* RbNp(SO$_{4}$)$_{2}$ (No. 14): r²SCAN+U V$_{zz}$(Rb) 1.42 ×10²¹ V/m², electric field gradient asymmetry η at the rubidium nucleus 0.81, abs(C$_{Q}$) for Rb 4.57 MHz, highest Rb NQR frequency 2.52 MHz
* Ba$_{2}$Pd$_{3}$ (No. 64): r2SCAN meta-GGA V$_{zz}$(Ba) -5.83 ×10²¹ V/m², electric field gradient asymmetry η at the barium nucleus 0.84, abs(C$_{Q}$) for Ba 33.3 MHz, highest Ba NQR frequency 18.5 MHz
* AgMgPuCl$_{6}$ (No. 163): r²SCAN+U V$_{zz}$(Cl) -6.72 ×10²¹ V/m², electric field gradient asymmetry η at the chlorine nucleus 0.55, abs(C$_{Q}$) for Cl 13.3 MHz, highest Cl NQR frequency 6.97 MHz
* Mg$_{2}$SbN (No. 194): r2SCAN meta-GGA V$_{zz}$(Mg) 1.76 ×10²¹ V/m², electric field gradient asymmetry η at the magnesium nucleus 0.00, abs(C$_{Q}$) for Mg 8.49 MHz, highest Mg NQR frequency 2.55 MHz, V$_{zz}$(Sb) -52.4 ×10²¹ V/m², electric field gradient asymmetry η at the antimony nucleus 0.00
* Hf$_{3}$Ni$_{4}$P$_{4}$ (No. 71): r2SCAN meta-GGA V$_{zz}$(Ni) 0.70 ×10²¹ V/m², electric field gradient asymmetry η at the nickel nucleus 0.59, abs(C$_{Q}$) for Ni 2.74 MHz, highest Ni NQR frequency 1.45 MHz
* Fr$_{3}$Co$_{2}$F$_{7}$ (No. 139): r²SCAN+U V$_{zz}$(Co) 8.50 ×10²¹ V/m², electric field gradient asymmetry η at the cobalt nucleus 0.23, abs(C$_{Q}$) for Co 86.3 MHz, highest Co NQR frequency 18.4 MHz
* WNiRhIr (No. 119): r2SCAN meta-GGA V$_{zz}$(Rh) 2.19 ×10²¹ V/m², electric field gradient asymmetry η at the rhodium nucleus 0.00
* Zr$_{3}$MnFe$_{8}$ (No. 160): r2SCAN meta-GGA V$_{zz}$(Mn) 0.02 ×10²¹ V/m²
* TaNi2B2 (I4/mmm): r2SCAN meta-GGA V$_{zz}$(Ta) -6.14 ×10²¹ V/m², electric field gradient asymmetry η at the tantalum nucleus 0.01, abs(C$_{Q}$) for Ta 470 MHz, highest Ta NQR frequency 101 MHz, V$_{zz}$(Ni) 1.57 ×10²¹ V/m², electric field gradient asymmetry η at the nickel nucleus 0.28
* Sr$_{2}$YCu$_{4}$O$_{8}$ (No. 65): r2SCAN meta-GGA V$_{zz}$(Sr) 4.85 ×10²¹ V/m², electric field gradient asymmetry η at the strontium nucleus 0.60, abs(C$_{Q}$) for Sr 35.8 MHz, highest Sr NQR frequency 5.79 MHz, V$_{zz}$(Y) -3.14 ×10²¹ V/m², electric field gradient asymmetry η at the yttrium nucleus 0.35
* Sr$_{2}$Pt$_{4}$Ga$_{3}$Sn (No. 115): r2SCAN meta-GGA V$_{zz}$(Sr) 1.84 ×10²¹ V/m², electric field gradient asymmetry η at the strontium nucleus 0.13, abs(C$_{Q}$) for Sr 13.6 MHz, highest Sr NQR frequency 2.26 MHz, V$_{zz}$(Sn) -8.34 ×10²¹ V/m², electric field gradient asymmetry η at the tin nucleus 0.00
* Sr$_{2}$Ca(BO$_{3}$)$_{2}$ (No. 166): r2SCAN meta-GGA V$_{zz}$(Sr) 7.39 ×10²¹ V/m², electric field gradient asymmetry η at the strontium nucleus 0.00, abs(C$_{Q}$) for Sr 54.5 MHz, highest Sr NQR frequency 9.08 MHz, V$_{zz}$(Ca) -3.69 ×10²¹ V/m², electric field gradient asymmetry η at the calcium nucleus 0.00
* Co$_{2}$SbAs (No. 59): r2SCAN meta-GGA V$_{zz}$(Co) 0.67 ×10²¹ V/m², electric field gradient asymmetry η at the cobalt nucleus 0.76, abs(C$_{Q}$) for Co 6.79 MHz, highest Co NQR frequency 1.37 MHz, V$_{zz}$(Sb) 12.6 ×10²¹ V/m², electric field gradient asymmetry η at the antimony nucleus 0.31
* Ba$_{2}$SmUS$_{6}$ (No. 14): r²SCAN+rVV10 V$_{zz}$(Ba) -4.58 ×10²¹ V/m², electric field gradient asymmetry η at the barium nucleus 0.18, abs(C$_{Q}$) for Ba 26.2 MHz, highest Ba NQR frequency 13.1 MHz
* Sn$_{2}$TeBr$_{2}$ (No. 166): r²SCAN+rVV10 V$_{zz}$(Sn) 0.69 ×10²¹ V/m², electric field gradient asymmetry η at the tin nucleus 0.00, V$_{zz}$(Te) 4.21 ×10²¹ V/m², electric field gradient asymmetry η at the tellurium nucleus 0.00, V$_{zz}$(Br) -3.79 ×10²¹ V/m², electric field gradient asymmetry η at the bromine nucleus 0.00
* Sr3Bi2O (Cmcm): r²SCAN+rVV10 V$_{zz}$(O) -1.10 ×10²¹ V/m², electric field gradient asymmetry η at the oxygen nucleus 0.99, abs(C$_{Q}$) for O 0.683 MHz, highest O NQR frequency 0.181 MHz